First-principles data

- N2H4 adsorbed on Ru(0001) already carrying 5.9 O adatoms per square nanometre, 1.02 nm² cell: optB88-vdW//rev-vdW-DF2 (remark: the same calculation in rev-vdW-DF2 missed its lab check on clean surfaces) change in adsorption energy from the clean surface (positive if weaker) -0.15 eV